| formula | symmetry | functional | calculated band gap [eV] |
|---|---|---|---|
| Tl2Cd(TeO3)2 | C2/m | HSE06 | 2.35 |
| cubic perovskite CaH<sub>3</sub>Rb | - | GW (G0W0 from r2SCAN) | 6.20 |
| AuFrPo<sub>2</sub> | P4/mbm | HSE06 | 0.95 |
| SbSiTi | P4/nmm | r2SCAN | 0.00 |
| CsNaP<sub>2</sub>Pt | Cmcm | HSE06 | 0.96 |
| Ba2LaAg5S6 | C2/m | HSE06 | 2.25 |
| AlAsOYb | Pmc2<sub>1</sub> | HSE06 | 1.35 |
| Li2Ag2MgCl6 | C2/m | HSE06 | 4.49 |